With an independent-particle absorption spectrum (r²SCAN+rVV10, shifted to G0W0's gap), we obtain for HfBaSe3 [Pnma] (gap: G0W0, wavelength: 589, thickness: 500) a calculated height of the onset of absorption above the band gap of 0.55 eV, a refractive index at 589 nm of 2.94 and a birefringence at 589 nm of 0.303.
With an independent-particle absorption spectrum (r²SCAN+D4, shifted to HSE06's gap), we obtain for Bi2AlTe2Br5 [P-1] (gap: HSE06, wavelength: 589, thickness: 500) a calculated height of the onset of absorption above the band gap of 0.57 eV, a spread of the onset of absorption between polarisations of 0.63 eV, an absorption coefficient at 589 nm of 1.70 per μm, a limiting solar efficiency of a film 500 nm thick of 14.4 %, a refractive index at 589 nm of 3.10 and a birefringence at 589 nm of 0.525.
With an independent-particle absorption spectrum (r²SCAN, shifted to HSE06's gap), we obtain for ZnLaNTe [Pna21] (gap: HSE06, wavelength: 589, thickness: 500) a calculated height of the onset of absorption above the band gap of 0.35 eV, a spread of the onset of absorption between polarisations of 0.17 eV, an absorption coefficient at 589 nm of 0.03 per μm, a limiting solar efficiency of a film 500 nm thick of 13.5 %, a refractive index at 589 nm of 2.98 and a birefringence at 589 nm of 0.137.
With an independent-particle absorption spectrum (r²SCAN, shifted to HSE06's gap), we obtain for RbZn4P3 [P4/mmm] (gap: HSE06, wavelength: 589, thickness: 500) a calculated height of the onset of absorption above the band gap of 1.33 eV, a refractive index at 589 nm of 3.33 and a birefringence at 589 nm of 0.153.
With an independent-particle absorption spectrum (r²SCAN+rVV10, shifted to HSE06's gap), we obtain for TaI3Br [Cm] (gap: HSE06, wavelength: 589, thickness: 500) a calculated height of the onset of absorption above the band gap of 0.23 eV, a refractive index at 589 nm of 3.18 and a birefringence at 589 nm of 0.582.
Calculations on BaS2O7 [P-1] (gap: HSE06, wavelength: 589, thickness: 500) with an independent-particle absorption spectrum (r²SCAN, shifted to HSE06's gap) yield a calculated height of the onset of absorption above the band gap of 0.92 eV, a refractive index at 589 nm of 1.52 and a birefringence at 589 nm of 0.017.
With an independent-particle absorption spectrum (r²SCAN+rVV10, shifted to HSE06's gap), we obtain for Hf2Br6Cl [C2] (gap: HSE06, wavelength: 589, thickness: 500) a calculated height of the onset of absorption above the band gap of 0.06 eV, an absorption coefficient at 589 nm of 4.16 per μm, a limiting solar efficiency of a film 500 nm thick of 24.1 %, a refractive index at 589 nm of 2.21 and a birefringence at 589 nm of 0.490.
Calculations on SnNaCsSe3 [Cmcm] (gap: HSE06, wavelength: 589, thickness: 500) with an independent-particle absorption spectrum (r²SCAN+rVV10, shifted to HSE06's gap) yield a calculated height of the onset of absorption above the band gap of 0.21 eV, a spread of the onset of absorption between polarisations of 0.72 eV, an absorption coefficient at 589 nm of 3.90 per μm, a limiting solar efficiency of a film 500 nm thick of 24.5 %, a refractive index at 589 nm of 2.37 and a birefringence at 589 nm of 0.401.
With an independent-particle absorption spectrum (r²SCAN+rVV10, shifted to HSE06's gap), we obtain for Hg2P2Se6 [C2/c] (gap: HSE06, wavelength: 589, thickness: 500) a calculated height of the onset of absorption above the band gap of 0.15 eV, a refractive index at 589 nm of 3.38 and a birefringence at 589 nm of 0.672.
Calculations on AgLiF4 [C2/m] (gap: HSE06, wavelength: 589, thickness: 500) with an independent-particle absorption spectrum (r²SCAN, shifted to HSE06's gap) yield a calculated height of the onset of absorption above the band gap of 0.32 eV, a spread of the onset of absorption between polarisations of 0.27 eV, an absorption coefficient at 589 nm of 0.00 per μm, a limiting solar efficiency of a film 500 nm thick of 2.3 %, a refractive index at 589 nm of 1.83 and a birefringence at 589 nm of 0.555.
Calculations on NaCuS [P63/mmc] (gap: HSE06, wavelength: 589, thickness: 500) with an independent-particle absorption spectrum (r²SCAN, shifted to HSE06's gap) yield a calculated height of the onset of absorption above the band gap of 0.01 eV, a spread of the onset of absorption between polarisations of 2.66 eV, an absorption coefficient at 589 nm of 5.19 per μm, a limiting solar efficiency of a film 500 nm thick of 31.0 %, a refractive index at 589 nm of 2.51 and a birefringence at 589 nm of 0.482.
With an independent-particle absorption spectrum (r²SCAN+D4, shifted to HSE06's gap), we obtain for ThTeI2 [C2/m] (gap: HSE06, wavelength: 589, thickness: 500) a calculated height of the onset of absorption above the band gap of 0.68 eV, a spread of the onset of absorption between polarisations of 0.27 eV, an absorption coefficient at 589 nm of 0.31 per μm, a limiting solar efficiency of a film 500 nm thick of 13.0 %, a refractive index at 589 nm of 3.03 and a birefringence at 589 nm of 0.541.
With an independent-particle absorption spectrum (r²SCAN, shifted to HSE06's gap), we obtain for monoclinic GeAs [C2/m] (gap: HSE06, wavelength: 589, thickness: 500) a calculated height of the onset of absorption above the band gap of 0.24 eV, a spread of the onset of absorption between polarisations of 0.52 eV, an absorption coefficient at 589 nm of 17.84 per μm, a limiting solar efficiency of a film 500 nm thick of 21.1 %, a refractive index at 589 nm of 4.70 and a birefringence at 589 nm of 0.910.
Calculations on InCs2AsCl6 [Fm-3m] (gap: own, wavelength: 589, thickness: 500) with r²SCAN+rVV10 yield a calculated height of the onset of absorption above the band gap of 0.12 eV, a calculated Kane energy of the transition across the least direct gap of 9.71 eV, a spread of the onset of absorption between polarisations of 0.00 eV, an absorption coefficient at 589 nm of 31.31 per μm, a limiting solar efficiency of a film 500 nm thick of 2.4 % and a refractive index at 589 nm of 2.57.
Calculations on AlCaGeH [P3m1] (gap: HSE06, wavelength: 589, thickness: 500) with an independent-particle absorption spectrum (r²SCAN+rVV10, shifted to HSE06's gap) yield a calculated height of the onset of absorption above the band gap of 0.78 eV, a spread of the onset of absorption between polarisations of 0.01 eV, an absorption coefficient at 589 nm of 7.17 per μm, a limiting solar efficiency of a film 500 nm thick of 12.7 %, a refractive index at 589 nm of 4.32 and a birefringence at 589 nm of 0.388.
Calculations on SrAg2SiS4 [I-42m] (gap: HSE06, wavelength: 589, thickness: 500) with an independent-particle absorption spectrum (r²SCAN+rVV10, shifted to HSE06's gap) yield a calculated height of the onset of absorption above the band gap of 1.43 eV, a spread of the onset of absorption between polarisations of 0.19 eV, an absorption coefficient at 589 nm of 0.00 per μm, a limiting solar efficiency of a film 500 nm thick of 2.3 %, a refractive index at 589 nm of 2.52 and a birefringence at 589 nm of 0.216.
With r2SCAN meta-GGA, we obtain for Mn3YLa2P3O3 [Pmmn] (gap: own, wavelength: 589, thickness: 500) a calculated height of the onset of absorption above the band gap of 0.34 eV, a calculated Kane energy of the transition across the least direct gap of 0.32 eV, a refractive index at 589 nm of 3.42 and a birefringence at 589 nm of 0.938.
Calculations on Sc2Cl3 [C2/m] (gap: HSE06, wavelength: 589, thickness: 500) with an independent-particle absorption spectrum (r²SCAN+rVV10, shifted to HSE06's gap) yield a calculated height of the onset of absorption above the band gap of 0.05 eV, a spread of the onset of absorption between polarisations of 0.16 eV, an absorption coefficient at 589 nm of 32.24 per μm, a limiting solar efficiency of a film 500 nm thick of 31.3 %, a refractive index at 589 nm of 2.05 and a birefringence at 589 nm of 0.711.
With r²SCAN+U, we obtain for Sr2TaVO6 [C2/m] (gap: own, wavelength: 589, thickness: 500) a calculated height of the onset of absorption above the band gap of 0.40 eV, a calculated Kane energy of the transition across the least direct gap of 0.00 eV, a refractive index at 589 nm of 2.33 and a birefringence at 589 nm of 0.258.
With an independent-particle absorption spectrum (r²SCAN+rVV10, shifted to HSE06's gap), we obtain for RbLaTe4 [P4/nbm] (gap: HSE06, wavelength: 589, thickness: 500) a calculated height of the onset of absorption above the band gap of 0.91 eV, a spread of the onset of absorption between polarisations of 0.20 eV, an absorption coefficient at 589 nm of 6.86 per μm, a limiting solar efficiency of a film 500 nm thick of 10.8 %, a refractive index at 589 nm of 4.02 and a birefringence at 589 nm of 1.770.
Calculations on Cs2LiIr(CN)6 [Fm-3m] (gap: HSE06, wavelength: 589, thickness: 500) with an independent-particle absorption spectrum (r²SCAN+rVV10, shifted to HSE06's gap) yield a calculated height of the onset of absorption above the band gap of 0.42 eV, a spread of the onset of absorption between polarisations of 0.00 eV, an absorption coefficient at 589 nm of 0.00 per μm, a limiting solar efficiency of a film 500 nm thick of 0.0 %, a refractive index at 589 nm of 1.73 and a birefringence at 589 nm of 0.000.
Calculations on AlCaF5 [Pnma] (gap: HSE06, wavelength: 589, thickness: 500) with an independent-particle absorption spectrum (r²SCAN, shifted to HSE06's gap) yield a calculated height of the onset of absorption above the band gap of 0.40 eV, a spread of the onset of absorption between polarisations of 0.46 eV, an absorption coefficient at 589 nm of 0.00 per μm, a limiting solar efficiency of a film 500 nm thick of 0.0 %, a refractive index at 589 nm of 1.39 and a birefringence at 589 nm of 0.004.
With an independent-particle absorption spectrum (r²SCAN, shifted to HSE06's gap), we obtain for Sr3Ca3P4 [P3m1] (gap: HSE06, wavelength: 589, thickness: 500) a calculated height of the onset of absorption above the band gap of 0.18 eV, a spread of the onset of absorption between polarisations of 0.29 eV, an absorption coefficient at 589 nm of 0.00 per μm, a limiting solar efficiency of a film 500 nm thick of 10.1 %, a refractive index at 589 nm of 2.75 and a birefringence at 589 nm of 0.063.
With an independent-particle absorption spectrum (PBE, shifted to HSE06's gap), we obtain for AgTmTe2 [P3m1] (gap: HSE06, wavelength: 589, thickness: 500) (remark: 4f levels left out) a calculated height of the onset of absorption above the band gap of 0.87 eV, a spread of the onset of absorption between polarisations of 0.08 eV, an absorption coefficient at 589 nm of 0.00 per μm, a limiting solar efficiency of a film 500 nm thick of 6.5 %, a refractive index at 589 nm of 3.43 and a birefringence at 589 nm of 0.090.
With an independent-particle absorption spectrum (r²SCAN, shifted to HSE06's gap), we obtain for Zn2CuCa2P3 [P63/mmc] (gap: HSE06, wavelength: 589, thickness: 500) a calculated height of the onset of absorption above the band gap of 1.45 eV, a spread of the onset of absorption between polarisations of 0.49 eV, an absorption coefficient at 589 nm of 0.37 per μm, a limiting solar efficiency of a film 500 nm thick of 6.7 %, a refractive index at 589 nm of 3.57 and a birefringence at 589 nm of 0.185.
With an independent-particle absorption spectrum (r²SCAN+rVV10, shifted to HSE06's gap), we obtain for CsOsTeO6 [P4122] (gap: HSE06, wavelength: 589, thickness: 500) a calculated height of the onset of absorption above the band gap of 0.08 eV, a refractive index at 589 nm of 3.09 and a birefringence at 589 nm of 0.274.
With an independent-particle absorption spectrum (r²SCAN+rVV10, shifted to HSE06's gap), we obtain for NbSiCl8 [C2/m] (gap: HSE06, wavelength: 589, thickness: 500) a calculated height of the onset of absorption above the band gap of 1.24 eV, a spread of the onset of absorption between polarisations of 0.42 eV, an absorption coefficient at 589 nm of 0.00 per μm, a limiting solar efficiency of a film 500 nm thick of 1.8 %, a refractive index at 589 nm of 2.04 and a birefringence at 589 nm of 0.325.
With an independent-particle absorption spectrum (r²SCAN+D4, shifted to HSE06's gap), we obtain for AcTeBr [Pnma] (gap: HSE06, wavelength: 589, thickness: 500) a calculated height of the onset of absorption above the band gap of 0.83 eV, a spread of the onset of absorption between polarisations of 0.72 eV, an absorption coefficient at 589 nm of 0.08 per μm, a limiting solar efficiency of a film 500 nm thick of 9.0 %, a refractive index at 589 nm of 2.75 and a birefringence at 589 nm of 0.120.
Calculations on K2SnGe2O7 [C2/c] (gap: HSE06, wavelength: 589, thickness: 500) with an independent-particle absorption spectrum (r²SCAN, shifted to HSE06's gap) yield a calculated height of the onset of absorption above the band gap of 0.22 eV, a refractive index at 589 nm of 1.76 and a birefringence at 589 nm of 0.030.
With an independent-particle absorption spectrum (r²SCAN+rVV10, shifted to HSE06's gap), we obtain for NbOCl2 [P21/c] (gap: HSE06, wavelength: 589, thickness: 500) a calculated height of the onset of absorption above the band gap of 0.27 eV, an absorption coefficient at 589 nm of 1.70 per μm and a limiting solar efficiency of a film 500 nm thick of 12.4 %.
With an independent-particle absorption spectrum (r²SCAN+D4, shifted to HSE06's gap), we obtain for Se6Br3Cl [P1] (gap: HSE06, wavelength: 589, thickness: 500) a calculated height of the onset of absorption above the band gap of 0.11 eV, a refractive index at 589 nm of 3.72 and a birefringence at 589 nm of 1.193.
With an independent-particle absorption spectrum (r²SCAN+U, shifted to HSE06's gap), we obtain for Cr2KF6 [P-1] (gap: HSE06, wavelength: 589, thickness: 500) a calculated height of the onset of absorption above the band gap of 0.05 eV, an absorption coefficient at 589 nm of 0.00 per μm, a limiting solar efficiency of a film 500 nm thick of 4.2 %, a refractive index at 589 nm of 1.51, a birefringence at 589 nm of 0.044 and a Abbe number of 22.9.